Calculated properties

| Compound | Space group | Theory | Result |
|---|---|---|---|
| La3BiS2 | P-3m1 | PBEsol | elastic stiffness coefficient c33 102.7 GPa; elastic stiffness coefficient c44 60.30 GPa; Poisson's ratio (Hill) 0.283; polycrystalline P-wave velocity 4.249 km/s; speed of sound (shear waves, polycrystal) 2.337 km/s; Debye characteristic temperature from elastic data 256.2 K |
| SnCuBa | P4/nmm | PBEsol | elastic stiffness coefficient c33 48.20 GPa; elastic stiffness coefficient c44 9.12 GPa; Poisson's ratio (Hill) 0.294; polycrystalline P-wave velocity 3.005 km/s; speed of sound (shear waves, polycrystal) 1.622 km/s; Debye characteristic temperature from elastic data 178.2 K |
| Zn₄Pt₂Ba | P4₂/mnm | PBEsol | elastic stiffness coefficient c33 148.0 GPa; elastic stiffness coefficient c44 41.39 GPa; Poisson's ratio (Hill) 0.355; polycrystalline P-wave velocity 3.656 km/s; speed of sound (shear waves, polycrystal) 1.732 km/s; Debye characteristic temperature from elastic data 221.4 K |
| Pt4PdCu7 | P-3m1 | HSE06 | elastic stiffness coefficient c33 280.6 GPa; elastic stiffness coefficient c44 52.37 GPa; Poisson's ratio (Hill) 0.327 |
| ZIS (ZnIn₂S₄) | P-42m | PBEsol | elastic stiffness coefficient c33 57.84 GPa; elastic stiffness coefficient c44 33.22 GPa; ω_max(Γ) of the simulation cell 325.0 cm-1; Poisson's ratio (Hill) 0.275; polycrystalline P-wave velocity 4.119 km/s; speed of sound (shear waves, polycrystal) 2.296 km/s |
| SnAuBa | P6₃/mmc | PBEsol | elastic stiffness coefficient c33 47.22 GPa; elastic stiffness coefficient c44 16.75 GPa; Poisson's ratio (Hill) 0.343; polycrystalline P-wave velocity 2.922 km/s; speed of sound (shear waves, polycrystal) 1.429 km/s; Debye characteristic temperature from elastic data 152.4 K |
| PdHfSi | P-62m | PBEsol | elastic stiffness coefficient c33 262.3 GPa; elastic stiffness coefficient c44 115.2 GPa; Poisson's ratio (Hill) 0.297; polycrystalline P-wave velocity 5.192 km/s; speed of sound (shear waves, polycrystal) 2.791 km/s; Debye characteristic temperature from elastic data 369.6 K |
| Ru11Rh3 | P3m1 | PBEsol | elastic stiffness coefficient c33 651.9 GPa; elastic stiffness coefficient c44 153.4 GPa; Poisson's ratio (Hill) 0.272 |